Simulation summary

With PBEsol ΔSCF on r2SCAN+rVV10 geometries, we obtain for a surface Mo atom (bonded to 10 Mo, and to F of the adsorbate; level with the adsorbate-free surface's top heavy atom; one of 7 alike) beside reacted SF6 (split into S (on Mo) and 6 × F (on Mo)) on clean Mo(110) (surface concentration Γ = 0.89 nm⁻²) (remark: its lab check passed, but had no case like this; other products may be lower) a Mo 3d5/2 core-level binding energy (CLBE, Fermi-level reference, aligned to one measured peak) of 227.85 eV and a Mo 3d5/2 core-level shift with respect to the substrate line of -0.04 eV.

With r2SCAN+rVV10, we obtain for the reaction O-H* + GaMe3 → O-GaMe2* + CH4 (first ligand exchange) on non-crystalline SiO2 bearing 4.1 surface OH groups per nm² (1.45 nm² surface cell) (remark: this method missed its lab check on barriers; one patch of a glass that a learned potential made) an E(TS) − E(adsorbed reactants) of 0.36 eV, a ΔE‡ relative to separated reactants of -0.45 eV, a backward activation energy from the adsorbed product complex of 1.35 eV and an effective activation barrier E_eff (maximum height of any state above any preceding state, desorption included) of 0.36 eV.

With r2SCAN on r2SCAN+rVV10 geometries, we obtain for the reaction Si-N + NH3 → Si-NH2 + H-N of one molecule with one Si-N bond in a-SiN:H ([H] = 20 at.%, cell composition Si44N62H26) (attack on Si bonded to 4 N, cleaving one typical 1.72 Å bond to N that links 3 Si, at 123° and 147° to that bond) (remark: the same calculation in r2SCAN+rVV10 missed its lab check on reaction energies; the glass is a bond-switching model; other bonds change too; the attacked bond doesn't fully break) a reaction energy relative to the gas-phase molecule and the pristine glass (negative = exothermic) of 3.22 eV.

Calculations on monoclinic (P21/c) Hf0.5Zr0.5O2 (clamped to the polar phase's (001) plane at 0% biaxial strain, in its own lowest orientation, one quasi-random Hf16Zr16O64 cell) with DFT-r2SCAN (remark: not checked against measurements) yield a shortest pseudocubic lattice parameter of 5.051 Å, a b_pc (a_pc ≤ b_pc ≤ c_pc) of 5.267 Å and a long-axis lattice parameter of the pseudocubic cell of 5.294 Å.

With DFT-HSE06, we obtain for F at the O position (F_{O}) in HfZrO4 in P21, No. 4 (ordered alloy, 2a site coordinated by 2 Zr, 1 Hf and 1 O at an average distance of 2.21 Å) (remark: a charge may not be stable; this method missed its lab check on levels) a ZPL for capture of a valence-band hole (initial charge state 0) of 5.26 eV, a d_FC (hole capture, initial charge state 0) of 0.88 eV, a mean phonon energy E_ph for capture of a hole by the 0 charge state of 69 meV, a HR factor S, lower limit (h⁺ capture, charge state 0) of 12.7, a classical energy barrier for hole capture by multiphonon emission at charge 0 of 5.44 eV and an emission peak energy for radiative hole capture in charge state 0 of 4.38 eV.

With PBEsol (partly with r2SCAN force constants) + T-matrix and Boltzmann transport, we obtain for the oxygen monovacancy (V_O) in ZnInGaO4 in R3m, No. 160 (direction-averaged, ordered crystal model, O site in a 1 Ga/3 In coordination shell, defect charge q = +2, N_def = 1×10^20 cm^-3, phonon-electron scattering omitted) (remark: the same calculation in r2SCAN missed its lab check on dopants that give free carriers; the defect's scattering is probably a little low; the real, disordered material conducts heat much less well; probably a little high, from the phonon mesh; a lower structure may have been missed; this charge state may not be the stable one) a relative lowering of the 300 K lattice thermal conductivity of 16 % and an increase in inverse thermal conductivity at room temperature of 8.2 m K/kW.

Calculations on Li2LaTa2O7 in I4/mmm, No. 139 with DFT-r2SCAN yield a lattice constant a of 3.970 Å and a c-axis length of 18.249 Å. Experimentally, it has a = 3.925, c = 19.089 Å (Ruddlesden-Popper n=2).

Calculations on bis(ethylcyclopentadienyl)ruthenium adsorbed on a full inhibitor layer of acetylacetone (enol) (bound by Hacac + OH* → C5H7O2* + H2O; 3.3 per nm²) on non-crystalline HfO2 with 6.7 surface OH groups per square nanometer (1.19 nm² surface unit cell) with ωB97M-V//r2SCAN+rVV10 (remark: not checked against measurements; crowded by its periodic images; one patch of a glass that a learned potential made) yield an E_ads of the molecule (negative = bound) of -0.95 eV.

With LAK on r2SCAN geometries, we obtain for an In atom (bonded to 6 O; 3.64 Å from the defect) at interstitial H (charge -1; as a hydroxyl; nearest metals Ga at 2.3 Å, In at 2.4 Å, In at 2.6 Å, Zn at 2.7 Å and In at 2.7 Å) in amorphous InGaZnO_x (In/Ga/Zn molar ratio 4/1/1) (remark: such values missed their lab check, which had only other elements; a learned potential made the glass; metals trap two of the electrons, and in HSE06 such forms are almost never as stable as charge +1) a ¹¹⁵In nuclear quadrupole coupling constant (C_Q) of 162 MHz.

Calculations on F on Si's site in diamond cubic Si in Fd-3m (with the pure elements as reservoirs) with DFT-HSE06 (remark: not checked against measurements) yield a formation energy for E_F in the middle of the band gap of 0.19 eV, a stable charge state q at midgap E_F of 0.00 e, a formation energy at the VBM for charge state +1 of -0.27 eV, a formation energy at the VBM for charge state 0 of 0.19 eV and a formation energy at the VBM for charge state -1 of 1.11 eV.

With transition-state theory on optB88-vdW//r2SCAN+rVV10 (no better than guessing on published processes), we obtain for the initial uptake of Mo(CO)6 with no inhibitor on clean NiAl(110) versus amorphous SiO2 with a surface OH density of 4.1 per nm² (precursor gas at 10 Pa) (remark: r2SCAN+rVV10 missed its lab check on sticking probabilities; first steps on ideal surfaces, not a film's selectivity; one patch of a glass that a learned potential made; the limits are for a further step that takes 1 s or no time; the slab has a lower form; this approach missed its lab check on selectivity) a lower bound on log10 of the NiAl(110):SiO2 uptake-rate ratio at 350 °C of -0.1 and an upper limit of log10 of the uptake rate on NiAl(110) over that on SiO2 at 350 °C of 2.4.

Calculations on an H on metal at an O vacancy holding two H (charge 0) in amorphous In-Ga-O with In:Ga = 3:1 with HSE06 on r2SCAN geometries (remark: such values missed their lab check, which had only other elements; a learned potential made the glass) yield a mean magnitude of the ²H quadrupolar coupling constant C_Q over 8 sites of 0.071 MHz, a magnitude of the ²H NQCC C_Q, lowest of 8 sites of 0.038 MHz, a ²H C_Q magnitude (max. of 8 sites) of 0.108 MHz and a ²H C_Q magnitude std. dev. (1σ, 8 sites) of 0.025 MHz.

With r2SCAN+rVV10 with HSE06 band edges, we obtain for B at the As position (B_{As}) in As2Se3 in C2/m, No. 12 (Wyckoff position 4i, 6-fold coordinated by Se, average bond length 2.69 Å) (remark: a further charge may be stable; a charge may not be stable; this method missed its lab check) a maximum stable charge state of 0.00 e and a q_min (lowest stable charge state) of -2 e.

Calculations on the reaction AlMe2(OiPr) → AlC4H10O* + CH3* (AlMe2(OiPr) = isopropoxodimethylaluminium) at a full inhibitor layer of acetic acid (bound by AcOH → C2H3O2* + ½ H2; 7.4 per nm²) on bare W(110) (1.48 nm² cell) with rev-vdW-DF2//r2SCAN+rVV10 (remark: not checked against measurements; from a constrained structure, not a true saddle) yield an apparent barrier (transition state vs. separated reactants) of 6.32 eV, an E_TS − E_IS, with the adsorbed state as initial state (IS) of 7.58 eV and a TS energy on the inhibited surface relative to that on the uninhibited surface, each at its best site of 8.87 eV.

With r2SCAN+rVV10, we obtain for single Rh atom on free-standing pristine h-BN monolayer (where the atom settles on the sheet) a Bader effective charge of Rh, positive for electron loss of 0.12 e, a Hirshfeld spin population of Rh, N↑ − N↓ of 0.94 μ_B, a total spin moment M_tot of 1 μ_B, a shortest Rh–N interatomic distance of 2.12 Å and a shortest Rh–B interatomic distance of 2.27 Å.

Calculations on N substituting for O at the 180° domain wall on (110) in ferroelectric orthorhombic (Pca2_1) Hf0.5Zr0.5O2 (with the tetragonal pattern reversed and the polar layers in register, cations ordered in planes that alternate along c, charge -1, defect at (0.25, 0.75, 0.25) of the non-polar parent's cell, 3-fold O site, one defect per 74 Å² of wall, wall moving with oxygen crossing the cation plane) with r2SCAN+rVV10 (remark: not checked against measurements; depends on the cell's width; uncorrected for its images' field, which can attract the wall) yield a migration barrier for the domain-wall step through the defect, easier direction of 0.231 eV, a harder-direction activation barrier for a domain-wall step across the defect of 0.329 eV, a maximum cumulative energy rise as the domain wall passes the defect, easier direction of 0.357 eV and an overall energy barrier for the domain wall to pass the defect, harder direction of 0.357 eV.

With transition-state theory on optB88-vdW//r2SCAN+rVV10, we obtain for W(CO)6 adsorbed on a full inhibitor layer of (dimethylamino)trimethylsilane (bound by SiMe3(NMe2) + H* → SiC3H9* + C2H7N; 2.7 per nm²) on non-crystalline Al2O3 with 7.2 surface OH groups per square nanometer (1.11 nm² slab cell, gas phase at 10 Pa) (remark: not checked against measurements; one patch of a glass that a learned potential made; the slab has a lower form; with estimated vibrations) a log10(equilibrium coverage) of the molecularly adsorbed species at 250 °C, as a fraction of sites and with reactions neglected of -5.5.

With transition-state theory on rev-vdW-DF2//r2SCAN+rVV10, we obtain for the reaction Ru(acac)2(CO)2 → Ru(acac)(CO)2* + acac* (Ru(acac)2(CO)2 = bis(acetylacetonato)dicarbonylruthenium) at a full inhibitor layer of (dimethylamino)trimethylsilane (bound by SiMe3(NMe2) → SiC5H14N* + ½ H2; 1.9 per nm²) on clean Ru(0001) (1.57 nm² slab cell, gas phase at 10 Pa) (remark: not checked against measurements; from a constrained structure, not a true saddle; the inhibitors move aside, over an unknown barrier; the product can fall back, so it assumes a further step that takes 1 s; with estimated vibrations) a log10 of the net rate per site in s⁻¹ at 150 °C, for this reaction in the absence of competing ones of -12.8, a log10 of the net rate per site in s⁻¹ at 250 °C, for this reaction in the absence of competing ones of -13.3 and a log10 of the net rate per site in s⁻¹ at 350 °C, for this reaction in the absence of competing ones of -13.7.

Calculations on the gas-phase dissociation FeMe⁻ → Fe + CH3⁻ with ωB97M-V//ωB97X-D3(BJ) (remark: not checked against measurements) yield a dissociation energy (T = 0 K) of 2.53 eV.

Calculations on tetragonal (P42/nmc) Hf0.5Zr0.5O2 doped with 6.25 at.% Si (cation basis) (epitaxially strained to the (111) plane of the polar phase at +2% biaxial strain, in its own lowest-energy orientation, single Hf15Zr15Si2O64 SQS) with r2SCAN+rVV10 (remark: the tetragonal cell is distorted, and is tetragonal only on average) yield a mean Bader charge on Si atoms of 3.31 e, a mean Bader charge on Hf atoms of 2.73 e, a mean Bader charge on Zr atoms of 2.70 e and a mean Bader charge on O atoms of -1.38 e.

Calculations on CaF2-type NiSi2 (r²SCAN geometry) with LAK + Boltzmann transport with a constant relaxation time (remark: the same calculation in r2SCAN missed its lab check on Hall coefficients for a constant mean free path; the mean Hall coefficient's sign depends on the scattering that is assumed) yield an initial slope dρ_H/dB of the ordinary Hall resistivity at 295 K (negative if electron-like) of 4.16 ×10⁻¹⁰ m³/C.

Calculations on the gas-phase reaction CoCp2 → Co + [CH]1[CH][CH][CH]([CH]2[CH][CH][CH][CH]2)[CH]1 with ωB97M-V//PBE0-D3(BJ) (remark: this method missed its lab check on main-group barriers; the saddle lies below the separated products; spin-contaminated; a ground state's spin is unsure; a bond opens before this saddle, over an unknown barrier; the products need a change of spin) yield a ΔH‡(298 K), single step of 294.6 kJ/mol.

Calculations on the surface reaction cyclo[CH(SiI2)CHCHCHCH](ads) → Cp(ads) + SiI2(ads) on tetragonal MoSi2(112) with Si termination with harmonic transition-state theory on r2SCAN+rVV10//rev-vdW-DF2 (remark: the same calculation in rev-vdW-DF2 missed its lab check on barriers; the surface itself rearranges; a pose with a barely broken bond is lower) yield a log10 of the backward rate constant in site⁻¹ s⁻¹ at 300 °C and unit coverages of 7.3.

Calculations on gaseous TeH(OSiMe3) (name: hydrido(trimethylsiloxo)tellurium) with ωB97M-V without VV10//ωB97X-D3(BJ) yield a permanent dipole moment of 1.07 D.

With RPBE, we obtain for the (211) TB in C11b WSi2 (remark: not checked against measurements) a work of separation of the interface of 2.84 J m⁻².

With DFT-r2SCAN, we obtain for a Zn atom (bonded to 5 O; to 4 O without the defect; 2.77 Å from the defect) at interstitial H (charge +1; as a hydroxyl; nearest metals Ga at 2.5 Å, In at 2.6 Å, In at 2.6 Å, Zn at 2.8 Å and In at 2.9 Å) in amorphous InGaZnO_x (In/Ga/Zn molar ratio 2/1/1) (remark: not checked against measurements; a learned potential made the glass; without the cell's charged background, about 0.2 eV higher per unit of positive charge; with the core hole its sign may differ) a ΔE_B(Zn 1s, initial state) with respect to the pristine-film Zn average of 0.01 eV and a Zn 1s binding energy shift without final-state effects, relative to the same atom in the absence of the defect of -0.18 eV.

Calculations on the gas-phase reaction Hf(CH3O)3Cp + cyclo[OSiH2OSiH2OSiH2] → Hf(OSiH2OSiH2OSiH2OCH3)(CH3O)2Cp (second reactant: a molecular model of a siloxane ring of three Si; surface modeled: silica) with transition-state theory with Eckart tunneling on r2SCAN-D4//ωB97X-D3(BJ) (remark: not checked against measurements; overstated, as the saddle lies below the reactants) yield a log₁₀ of the rate coefficient in cm³ molecule⁻¹ s⁻¹ at 100 °C in the high-pressure limit of -13.4, a log₁₀ of the rate coefficient in cm³ molecule⁻¹ s⁻¹ at 200 °C in the high-pressure limit of -14.1, a log₁₀ of the rate coefficient in cm³ molecule⁻¹ s⁻¹ at 300 °C in the high-pressure limit of -14.6 and a log₁₀ of the rate coefficient in cm³ molecule⁻¹ s⁻¹ at 400 °C in the high-pressure limit of -14.8.

With ωB97M-V//ωB97X-D3(BJ), we obtain for dissociative electron attachment to gas-phase CFCl2I yielding CFCl2⁻ + I (remark: not checked against measurements) a reaction threshold energy from thermochemistry at 0 K of -0.25 eV.

Calculations on S substituting for Si at the Σ9 (221)[1-10] symmetric tilt grain boundary in fluorite CoSi2 (with 2.36 solute atoms per square nanometre) with PBEsol + Landauer transport (remark: the same calculation in r2SCAN missed its lab check on pure metals' clean boundaries; may not be converged) yield an excess specific resistance relative to the clean boundary of -0.11 fΩ m², an ASR (area-specific resistance) of 1.79 fΩ m², a mean electron reflection probability of 59.5 % and a ballistic Landauer conductance per unit area of 0.3323 ×10¹⁵ S/m².

Calculations on a C atom (bonded to H and 2 C; one of 2 alike) of intact adsorbed HfCp(NMe2)3 on clean C54 TiSi2(001) surface (surface concentration Γ = 0.64 nm⁻²) with r2SCAN+rVV10 (remark: the thin slab distorts; the surface is metastable, as it has a lower form; partly dissociated, with a bond stretched by over 18%) yield a bond length d(C-H) of 1.08 Å, a shortest C-C bond distance of 1.40 Å, a d_max(C–C) of 1.42 Å and a z − z(top heavy atom of the adsorbate-free surface) of 3.0 Å.

With ωB97M-V//ωB97X-D3(BJ), we obtain for the gas-phase dissociative ionization e⁻ + Ir(dmae)2 → Ir(dmae)⁺ + dmae + 2 e⁻ (dmae: 2-dimethylaminoethoxo) (remark: not checked against measurements) a reaction threshold energy from thermochemistry at 0 K of 11.89 eV.

With scalar-relativistic MP2, we obtain for a neutral Xe atom interacting with a neutral Tl atom in vacuum (lowest-lying state found, measured from the free-atom dissociation limit) (remark: not checked against measurements; less sure, as one determinant describes the pair poorly) an interatomic potential energy U(r) at r = 0.8 Å of 955.0 eV.